Computed values

NaAgIn2Te4 [I-4], Cd substituting for Na, 1 in 4 by PBEsol => calculated largest eigenvalue gap in the neighborhood of the Fermi level 0.385 eV, calculated energy gap between occupied and unoccupied states 0.000 eV
SrSnP2O8 [P-3], neutral missing O atom (2-fold site), 36-atom cell by HSE06 => calculated largest eigenvalue gap in the neighborhood of the Fermi level 5.365 eV, calculated energy gap between occupied and unoccupied states 5.365 eV; vs observed: undoped SrSnP2O8 (phase not stated): optical gap = 3.76 eV (UV absorption edge, UV-Vis absorption)
W2SSe3 [P3m1] by vdW-DF2 => calculated largest eigenvalue gap in the neighborhood of the Fermi level 0.712 eV, calculated energy gap between occupied and unoccupied states 0.712 eV
beta-calcium nitride, Zn substituting for Ca, 1 in 18 by DD-RSH-CAM => calculated largest eigenvalue gap in the neighborhood of the Fermi level 2.026 eV, calculated energy gap between occupied and unoccupied states 2.026 eV; vs observed: undoped Ca3N2 (α, anti-bixbyite, Ia-3): band gap = 1.55 eV
pyrite-type platinum diphosphide, Ni substituting for Pt, 1 in 8 by PBE0 => calculated largest eigenvalue gap in the neighborhood of the Fermi level 1.701 eV, calculated energy gap between occupied and unoccupied states 1.701 eV
Cs2LiCrI6 [P-3m1], Se substituting for I, 1 in 18 by DD-r2SCANH (remark: doubtful: the run may have ended in a false, metastable or unconverged electronic or spin state) => calculated largest eigenvalue gap in the neighborhood of the Fermi level 2.245 eV, calculated energy gap between occupied and unoccupied states 2.245 eV, M_tot per cell 10 Bohr magnetons
tritin tetroxide [Pbam], neutral missing Sn atom (6-fold site), 42-atom cell by LDA => calculated largest eigenvalue gap in the neighborhood of the Fermi level 0.850 eV, calculated energy gap between occupied and unoccupied states 0.000 eV; vs observed: undoped Sn3O4 (phase not stated): band gap = 2.9 eV (approximate value)
Rb2Sb2SSe3 [P1], K substituting for Rb (next to 1 S and 5 Se), 1 in 8 by HSE06 => calculated largest eigenvalue gap in the neighborhood of the Fermi level 2.198 eV, calculated energy gap between occupied and unoccupied states 2.198 eV